Calculated properties

Compound, Symmetry, System, Theory, Remark, Magnetic moment [μB per atom]
Sc4CoNi3, P4/mmm, -, HSE06 hybrid DFT, -, 0.2
Fe3W2Si, #194, -, r2SCAN meta-GGA, -, 1.2
NiFe3, #71, -, r2SCAN meta-GGA, -, 2.2
Co2EuSi2, #139, -, optB86b-vdW+U, -, 1.4
VMnGa, I4mm, "(100) surface, 11.8 Å film", DFT (PBEsol), doubtful, 0.2
Pt2MnSe6, #12, "free-standing 2D crystal, 2 layers", HLE16, -, 0.3
Pd2CeSi2(100) surface, #139, 8.3 Å film, r2SCAN meta-GGA, -, 0.2
Al2Ni3Co2(100) surface, #12, 7.5 Å film, DFT (PBEsol), -, 0.5
Mn2Fe3, C2/m, "(100) surface, 11.5 Å film", DFT (PBEsol), -, 1.9
Ti4CSb2, -, "film with its surfaces parallel to the (001) planes, about 14 Å thick (on the ordered crystal's own axes), with V for the outermost Ti", r2SCAN meta-GGA, -, 0.3
PdRhFe, #129, -, DFT (PBEsol), -, 1.0
Nb5CrMn4, P4/mmm, "(110) surface, 8.6 Å film", AM05, -, 0.5